Crystal, Case, Theory, Remark, Result
GaN, "Ga-site Ge adjacent to a N interstitial, Cs-symmetric defect, net charge 0", r²SCAN, -, N–N bond length at the defect 1.432 Å; total magnetic moment (spin contribution) 0 μ_B
clean β-Si₃N₄(0001) slab, "surface N atom (bonded to N and 2 Si; 0.9 Å below the adsorbate-free surface's top heavy atom) beside adsorbed atomic O, surface coverage 0.67 nm⁻²", r2SCAN+rVV10, "the surface is metastable, as it has a lower form; a bond of the surface opens", interatomic distance between bonded N atoms 1.41 Å; length of the shortest nitrogen–silicon bond 1.65 Å; longest N-Si bond distance 1.77 Å